Crystal, Case, Functional, Shortest adsorbate-to-substrate C–Mo bond distance [angstrom], Largest Mo-C bond length inside the adsorbate [angstrom], Largest C-C bond length inside the adsorbate [angstrom]
Mo(C6H6)2 adsorbed on Mo(110) precovered with 1.7 C6H6 per nm², 1.75 nm² cell, rev-vdW-DF2, 2.26, 2.53, 1.49